Computed values

DFT-r2SCAN run on Zr2RhPd [Pmc21] finished: reflectivity at 450 nm = 47 %, reflectivity at 550 nm = 50 %, reflectivity at 633 nm = 52 %, reflectivity at 650 nm = 53 %
DFT-r2SCAN run on HfNbMo intermetallic [Imma] finished: reflectivity at 450 nm = 63 %, reflectivity at 550 nm = 65 %, reflectivity at 633 nm = 62 %, reflectivity at 650 nm = 62 %
DFT-r2SCAN run on YPt4Ga intermetallic [Cmcm] finished: reflectivity at 450 nm = 55 %, reflectivity at 550 nm = 60 %, reflectivity at 633 nm = 61 %, reflectivity at 650 nm = 61 %
DFT-r2SCAN run on Zn2Al5 intermetallic [C2/c] finished: reflectivity at 450 nm = 90 %, reflectivity at 550 nm = 89 %, reflectivity at 633 nm = 87 %, reflectivity at 650 nm = 87 %
DFT-r2SCAN run on palladium silicide (Pd8Si) [I4/mmm] finished: reflectivity at 450 nm = 61 %, reflectivity at 550 nm = 66 %, reflectivity at 633 nm = 68 %, reflectivity at 650 nm = 68 %
DFT-r2SCAN run on Ag3AuIn2 [Cmmm] finished: reflectivity at 450 nm = 77 %, reflectivity at 550 nm = 81 %, reflectivity at 633 nm = 83 %, reflectivity at 650 nm = 83 %
DFT-r2SCAN run on Na3Cu4S4 [Pbam] finished: reflectivity at 450 nm = 20 %, reflectivity at 550 nm = 18 %, reflectivity at 633 nm = 15 %, reflectivity at 650 nm = 15 %
DFT-r2SCAN run on BaPdGa3 intermetallic [Cmcm] finished: reflectivity at 450 nm = 41 %, reflectivity at 550 nm = 56 %, reflectivity at 633 nm = 62 %, reflectivity at 650 nm = 63 %
r²SCAN+rVV10 run on CaNi intermetallic [R-3m] finished: reflectivity at 450 nm = 48 %, reflectivity at 550 nm = 42 %, reflectivity at 633 nm = 43 %, reflectivity at 650 nm = 44 %
DFT-r2SCAN run on VCuAu2 intermetallic [P4/mmm] finished: reflectivity at 450 nm = 60 %, reflectivity at 550 nm = 63 %, reflectivity at 633 nm = 63 %, reflectivity at 650 nm = 64 %
DFT-r2SCAN run on Y6In2BO [Fm-3m] finished: reflectivity at 450 nm = 48 %, reflectivity at 550 nm = 53 %, reflectivity at 633 nm = 46 %, reflectivity at 650 nm = 45 %
r²SCAN+rVV10 run on La6As5Te [C2/m] finished: reflectivity at 450 nm = 32 %, reflectivity at 550 nm = 32 %, reflectivity at 633 nm = 34 %, reflectivity at 650 nm = 35 %